Calculated properties

La3RhPt2Sn3 (space group P-62m)
functional: PET-MAD-S 1.6 (machine-learned potential)
C44: 48.42 GPa
isotropic Poisson ratio (VRH): 0.293
aggregate compressional wave velocity VP: 3.781 km/s
polycrystalline transverse sound velocity: 2.045 km/s
θD from the mean sound velocity: 236.6 K

Ti2In3 (space group P4/m)
functional: PET-OMat-S (machine-learned potential)
C44: 60.26 GPa
isotropic Poisson ratio (VRH): 0.275
aggregate compressional wave velocity VP: 4.455 km/s
polycrystalline transverse sound velocity: 2.482 km/s
θD from the mean sound velocity: 302.5 K